Computed values

crystal	symmetry	case	experimental value	method	remark	surface energy σ [J/m^2]
TaCo3	I4/mmm	(100) surface, 3.6 Å thick layer	-	r²SCAN	-	2.68
CuIn2AsS2	I-4m2	(100) surface, 6.1 Å film	-	PBEsol	-	0.57
Ti4Fe	I4/m	(100) surface, 10.6 Å film	-	vdW-DF-cx	doubtful: it includes the strain energy of another functional's geometry	2.53
ScZrZn2	Fm-3m	(110) surface, 9.3 Å film	-	LDA	-	1.72
Ga2GeTe	I-42d	(110) surface, 4.2 Å film	-	LDA	doubtful: it includes the strain energy of another functional's geometry	0.56
BaCuSe2	P4/nmm	(100) surface, 9.1 Å thick layer	-	HSE12s	doubtful: it includes the strain energy of another functional's geometry	0.51
CdO	P63/m	(0001) surface, 5.6 Å film	CdO (Fm-3m): mean surface energy 0.5 J/m² (rough surface enthalpy from heat of dissolution of powder, heat of solution calorimetry)	vdW-DF2	doubtful: it includes the strain energy of another functional's geometry	0.69
PdPtSb2	P-3m1	(10-10) surface, 14.3 Å thick layer	-	rev-vdW-DF2	doubtful: it includes the strain energy of another functional's geometry	0.86